DFT results

Cu3SiO5 (I-42m) | r2SCAN | magnetic moment 0.0 μB/atom
NiLu2O4 (P-1) | r²SCAN+U | magnetic moment 0.0 μB/atom